| Compound | Space group | Case | Theory | Remark | Result |
|---|---|---|---|---|---|
| gaseous Hf(EtCp)(NMe2)3 | - | name: tris(dimethylamido)(ethylcyclopentadienyl)hafnium | binary-encounter-Bethe (BEB) theory on G0W0 levels//ωB97X-D3(BJ) | not checked against measurements | peak electron-impact TICS 50.3 Å²; E(σ_max) for electron-impact ionization 71 eV |
| rutile (titanium dioxide) | - | F_O–Al_Ti center, charge -1, spin 1/2, about C1 symmetry, nucleus: Ti with 6 O at 1.88 to 2.06 Å, 2.89 Å from the atom with the most spin | PBEsol on HSE06 geometries | - | site spin magnetisation (Voronoi-cell integration) 0.106 electrons |
| near-interface V_O for SiO2 on polar 4H-SiC faces, model 3 | - | 0.7 Å into the amorphous SiO2 from interface 1, the Si face, (0001), of 4H-SiC against SiO2, total charge 0, reaction: among the atoms of Si-Si + H2, a step that breaks H-H and forms Si-H and Si-H | DFT (r2SCAN) | one path at one site in one model; a more direct path may be much lower; only H's modes are counted; not checked against measurements | zero-point energy contribution to the forward reaction barrier for hydrogen (¹H) 0.048 eV; change in forward barrier height due to zero-point energy, deuterated 0.034 eV; zero-point contribution to the barrier of the back reaction with hydrogen -0.105 eV; zero-point energy correction to the reverse barrier for deuterium -0.075 eV; zero-point energy contribution to ΔE of reaction, with hydrogen 0.153 eV; zero-point energy correction to the reaction energy, with deuterium 0.108 eV |
| carbon (C) | Fd-3m | W_C, charge 0, spin 1, about Td symmetry, nucleus: C with 4 C at 1.54 to 1.56 Å, 2.96 Å from the atom with the most spin, mean of 12 alike | r2SCAN on HSE06 geometries | - | site spin magnetisation (Voronoi-cell integration) 0.003 electrons |
| monoclinic zirconia | - | Ga_Zr, charge +2, spin 3/2, about C1 symmetry, nucleus: O with 3 Zr at 2.09 to 2.17 Å and 1 O at 2.30 Å, 5.15 Å from the atom with the most spin | hybrid DFT (HSE06) | a lower, rearranged state exists | ¹⁷O principal hyperfine coupling constant (smallest in magnitude) 0.18 MHz; intermediate-magnitude principal value of the ¹⁷O hyperfine tensor -0.20 MHz; ¹⁷O HFC principal value A_ii (greatest in magnitude) -48.9 MHz; core contribution to the ¹⁷O Fermi contact term 14.0 MHz |
| CoFe | Pm-3m | in tension along [100], other stresses relaxed | DFT (r2SCAN) | the same calculation in PBEsol missed its lab check; the functionals may not fail in the same way | ideal strength in tension (first peak of the true stress vs. strain curve) 22.9 GPa |
| zinc-blende gallium arsenide | - | Ir_Ga, net spin 1 μB at charge +1 and 2 μB at charge 0 | hybrid DFT (HSE06) | the spin is unsure; from an extrapolated curve; such barriers missed their lab check, and real ones can be far lower | classical electron-capture energy barrier from the crossing of the configuration-coordinate curves, initial charge +1 0.79 eV; classical thermal barrier for hole capture from the 1D configuration-coordinate model, starting charge state 0 0.26 eV |
| adsorbed IrH(PF3)4 on Ir(111) with preadsorbed PF3 at 1.9 per nm² | - | 1.61 nm² cell | rev-vdW-DF2 | an adsorbed state may be short-lived; only a state on top of the layer, and a chemisorbed one may have been missed | max. Ir-P bond length (adsorbate) 2.25 Å; max. F-P bond length (adsorbate) 1.58 Å; Ir-H bond length of the adsorbed species 1.65 Å |
| amorphous In-Ga-Zn-O (In:Ga:Zn = 10:1:1) | - | O atom (bonded to 3 In; 3.37 Å from the defect) at an O vacancy holding one H (charge -1; as H on metal; the missing O was bonded to 2 In and 1 Ga; nearest metals In at 1.6 Å, In at 2.1 Å, Ga at 2.4 Å, Zn at 3.6 Å and In at 3.9 Å) | DFT (r2SCAN) | not checked against measurements; a learned potential made the glass; it may ionize in a larger cell; metals trap two of the electrons, and in HSE06 such forms are almost never as stable as charge +1; without the cell's charged background, about 0.2 eV higher per unit of positive charge; with the core hole its sign may differ | O 1s XPS binding energy shift (initial-state approximation) referenced to the mean of all O sites in the defect-free film -0.72 eV; initial-state ΔBE(O 1s) vs. the same atom without the defect -0.11 eV |
| gaseous Ti(SiHClI)I3 | - | - | ωB97X-D3(BJ) | - | dipole moment 1.82 D |
| sphalerite-structure AlN:(Be,Sn) with 12.5 at.% Be and 12.5 at.% Sn relative to all cations | - | stress-free, one quasi-random Al36Be6Sn6N48 cell | DFT-PBEsol | not checked against measurements | lattice parameter a 4.400 Å |
| H2O + Sn(OH)3(OSnF2(OH)) → SnF2(OH)2 + Sn(OH)4 (in water) | - | undissociated molecules at 1 mol/L in pure water, no explicit solvent | PBE0-D3(BJ)/SMD//B3LYP-D4 | checked against only a few measurements | ΔG_rxn at 25 °C -13.3 kJ/mol |
| splitting of surface-bound CCHCHCHCC into surface-bound CHCHCHC and C2 on the Si-terminated (210) face of TiSi (b shortest, a longest) | - | - | harmonic transition-state theory on r2SCAN+rVV10//rev-vdW-DF2 | the same calculation in rev-vdW-DF2 missed its lab check on barriers; a much lower path may exist | log10 of the forward rate coefficient in s⁻¹ at 200 °C -3.7; log10 of the forward rate coefficient in s⁻¹ at 300 °C -0.8; log10 of the forward rate coefficient in s⁻¹ at 400 °C 1.2; base-10 logarithm of the per-site reverse rate constant in s⁻¹ at 300 °C and unit coverages -1.2 |
| reaction CuI* → Cu* + I* on Al/Cu-terminated θ-CuAl2(101) | - | - | RPBE//rev-vdW-DF2 | this method puts whole depositions too far uphill | surface reaction energy ΔE, each adsorbate in its own cell -0.14 eV |
| hexagonal lanthanum oxide | P-3m1 | N_O–F_O center, charge -2, on the O site with 6 La at 2.73 Å and the O site with 4 La at 2.37 to 2.45 Å, atom: F with 6 La at 2.70 to 2.98 Å, 5 O at 2.96 to 3.10 Å and 1 N at 3.11 Å, part of the defect | r2SCAN ΔSCF | such values missed their lab check, which had only other elements; less sure, as charge may have moved towards the hole | F 1s BE shift referenced to the fluorine-on-oxygen defect with charge +1 -0.50 eV; final-state contribution to the F 1s core-level shift relative to F on the O site in charge state +1 -0.08 eV |
| uncoated θ-TaN(0001) whose outermost layer is Ta | - | ordered monolayer of the phosphonic acid C10H6F17O3P (R-PO(OH)2 → RPO3H* + ½ H2, R = 1H,1H,2H,2H-perfluorodecyl), 3.84 molecules per nm², 2 per cell | BEEF-vdW on rev-vdW-DF2 geometries | not checked against measurements | bare-substrate work function 5.25 eV |
| SiH3CH3* → SiH2CH3* + H* on NiSi(111) (Ni/Si-terminated) with 1.3 nm⁻² of preadsorbed N,N'-diisopropylacetamidinate | - | 1.54 nm² cell, iPr-amd: N,N'-diisopropylacetamidinate | r2SCAN+rVV10//rev-vdW-DF2 | the same calculation in rev-vdW-DF2 missed its lab check on clean surfaces' barriers; an adsorbed state may be short-lived; only an estimate, as no saddle converged | E_a from the adsorbed reactant 0.08 eV |
| polar orthorhombic (Pca21) HfO2 with Ce on 12.5% of the cation sites | - | (001) film at -2% biaxial strain, one quasi-random Hf28Ce4O64 cell, uniform polarization reversal with the polar and spacer layers swapping roles | HSE06 on r2SCAN+rVV10 geometries | not checked against measurements | barrier height for polarization switching 53.8 meV per formula unit |
| amorphous gallium zinc oxide with an atomic Ga:Zn ratio of 5:1 | - | Ga atom (with a share of the trapped electrons; neighbours O at 1.85, 1.87 and 1.96 Å; nearest metal Zn at 2.64 Å; 1.7 Å from the defect) at an O vacancy (charge 0; the missing O was bonded to 2 Ga and 1 Zn; nearest metals Zn at 1.6 Å, Ga at 1.7 Å, Ga at 1.7 Å, Ga at 3.2 Å and Ga at 3.7 Å) | HSE06 on r2SCAN geometries | such values missed their lab check; a learned potential made the glass | ⁷¹Ga quadrupole coupling C_Q (eQV_zz/h) 17.0 MHz; η (EFG) 0.28 |
| PtAl2 | Fm-3m | I trapped at a vacancy of Al, I next to 4 Pt and 6 Al, including the vacancy's formation, I taken from HI with release of H2, removed Al referred to the pure element | PBEsol on rescaled r2SCAN geometries | not checked against measurements | solution energy without ZPE correction 2.62 eV; zero-point-corrected dissolution energy (zero-point term from r²SCAN) 2.63 eV |
| dissociation of adsorbed PF3 into adsorbed PF2 and F on the Al/Ru-terminated RuAl(110) surface | - | - | optB88-vdW//rev-vdW-DF2 | not checked against measurements | surface reaction energy ΔE, each adsorbate in its own cell -0.50 eV |
| reaction Ru(hfac)2(CO)2* → Ru(hfac)2(CO)* + CO* on Ru(0001) precovered with 3.8 NH per nm² | - | 1.59 nm² cell, hfac: hexafluoroacetylacetonate | harmonic transition-state theory on optB88-vdW//rev-vdW-DF2 | the same calculation in rev-vdW-DF2 missed its lab check on clean surfaces' barriers; may be too fast, as any rise to the separated fragments isn't counted | log10 of the forward rate coefficient in s⁻¹ at 200 °C 12.7; log10 of the forward rate coefficient in s⁻¹ at 300 °C 12.7; log10 of the forward rate coefficient in s⁻¹ at 400 °C 12.8 |
| LiF(100) slab | - | ligand transfer F* + SiCl2(CH3)2 → Cl* + SiFCl(CH3)2, which hands Cl to a top Li atom (originally bonded to 5 F), 1.18 nm² cell | ωB97M-V//r2SCAN+rVV10 | r2SCAN+rVV10 missed its lab check on barriers; a lower path may exist | barrier height measured from the adsorbed state 0.91 eV; energy of the TS referenced to the separated reactants 0.52 eV; reverse activation energy from an intermediate 0.29 eV |
| α-cristobalite SiO2(101) with a surface NH2 density of 4.9 nm⁻² | - | etch step (*O)2SiF2 + HF(g) + HF(g) → (*O)SiF3 + *OH + HF(g) (HF breaking the Si-O back bond, with a second HF as the proton's relay; once the site has reacted with 1 HF), 1.63 nm² cell | transition-state theory on r2SCAN+rVV10 | this method missed its lab check on barriers; a higher saddle may lie on the way; the surface is metastable, as it has a lower form | log10 of the elementary-step rate constant in s⁻¹ from the adsorbed state at T = 25 °C -9.0; log10 of the elementary-step rate constant in s⁻¹ from the adsorbed state at T = 250 °C 0.1; log10 of the elementary-step rate constant in s⁻¹ from the adsorbed state at T = 600 °C 4.9 |
| In-substituted diamond (Fd-3m, In/(In+C) = 3.12%, In content 5.5×10²¹ cm⁻³) | - | periodic array of neutral dopants, at the undoped r2SCAN lattice, no spin-orbit coupling | LAK on r2SCAN geometries | not checked against measurements | computed host bandgap before doping 4.751 eV |
| C substituting for O, with H added, near the a-Al2O3/a-InGa3Zn2O8 interface | - | 1.0 Å into the amorphous InGa3Zn2O8 from interface 1 | hybrid DFT (HSE06) | one site in one model; one charge is only metastable; the glass itself may hold the carrier; the passivant doesn't stay bonded at the defect; includes a wider rearrangement of the stack; this method missed its lab check | E(+1/0) − E_V, with E_V of amorphous InGa3Zn2O8 2.94 eV |
| otherwise H-terminated Ge(001)-(2×1) | - | reaction Si(SiH3)4(g) → Si(SiH3)3* + SiH3* (dissociative adsorption) at the two atoms of one dimer (bare Ge and bare Ge), 2.56 nm² cell | HSE06-D3(BJ)//r2SCAN+rVV10 | r2SCAN+rVV10 missed its lab check on barriers; a lower path may exist | ΔE‡ (from the adsorbed state) 0.80 eV; apparent barrier referenced to separated reactants -0.06 eV; activation energy for the back reaction 2.60 eV; E_a,overall (largest energy increase from any state to a later one) 0.80 eV |
| the gas-phase ligand exchange RuOF4 + SiH2Cl2 → RuOClF3 + SiH2ClF | - | - | r2SCAN-D4 on a saddle from the learned potential OrbMol-v2 | not checked against measurements; DFT didn't confirm this saddle | TS electronic energy relative to the isolated reactants (singlet surface, step 1 of 2) 7.8 kJ/mol |
| otherwise clean silicon(001)-2×1, strained by −3.0% in-plane | - | reaction SiH3* → SiH2* + H* (decomposition of an adsorbed fragment; the group's H moves to a surface Si atom that is three or more bonds from its site, and its Si atom bonds to a surface Si atom that is two bonds from its site) at the two atoms of one dimer (Si-SiH3 and Si-H), 2.22 nm² cell | transition-state theory on r2SCAN+rVV10 | this method missed its lab check on barriers; a state with two lone dangling bonds may have a lower, spin-polarized form | log10 of the rate coefficient for crossing the barrier, in s⁻¹, at 400 °C 4.5; log10 of the rate coefficient for crossing the barrier, in s⁻¹, at 600 °C 6.1; log10 of the rate coefficient for crossing the barrier, in s⁻¹, at 800 °C 7.2; log10 of the rate coefficient for crossing the barrier, in s⁻¹, at 1000 °C 7.9 |
| dissociation of adsorbed SiH(CH3)3 to adsorbed SiH(CH3)2 and CH3 on the Mo(110) surface with (CH3)3CN preadsorbed at a coverage of 2.9 nm⁻² | - | 1.75 nm² cell | harmonic transition-state theory on r2SCAN+rVV10//rev-vdW-DF2 | the same calculation in rev-vdW-DF2 missed its lab check on clean surfaces' barriers; only an estimate, as no saddle converged; may be too fast, as any rise to the separated fragments isn't counted | log10 of the forward rate coefficient in s⁻¹ at 200 °C 3.0; log10 of the forward rate coefficient in s⁻¹ at 300 °C 4.3; log10 of the forward rate coefficient in s⁻¹ at 400 °C 5.2; common logarithm of the reaction probability per surface collision from the gas phase at 300 °C, layer blocking not included -8.5 |
| amorphous In-Zn oxide (In:Zn = 5:1) | - | Zn atom (bonded to 4 O; 2.36 Å from the defect) at interstitial H (charge +1; as a hydroxyl; nearest metals Zn at 2.4 Å, In at 2.6 Å, In at 2.7 Å, In at 3.0 Å and In at 3.1 Å) | HSE06 on r2SCAN geometries | such values missed their lab check; a learned potential made the glass | ⁶⁷Zn quadrupole coupling constant (C_Q) -16.1 MHz |
| CoSi | P213 | H trapped at a vacancy of Co | PBEsol on rescaled r2SCAN geometries | not checked against measurements | log10 of the vacancy concentration per host atom required to trap 50% of the H at 100 °C -4.4; log10 of the vacancy concentration per host atom required to trap 50% of the H at 400 °C -2.8; log10 of the vacancy concentration per host atom required to trap 50% of the H at 800 °C -2.1 |